Computed values

According to r2SCAN, CrB-type NbB (+4.5% shear strain between [001] and [010]) has a lowest optical phonon at the zone centre (negative if imaginary) of 221.3 cm⁻¹.

At the HSE06+D3(BJ) level, triclinic Zr2S4Br3Cl (P1, triclinic) shows a volume of 24.5 Å³ per atom.